When InGa2PSb2 (space group I-4m2) is calculated with DFT (PBE), the formation energy is -0.15 eV per atom.
When alpha-potassium bifluoride (uniaxial [110] strain of +1.5%) is calculated with GW (G0W0 from PBE), the theoretical energy gap is 11.19 eV.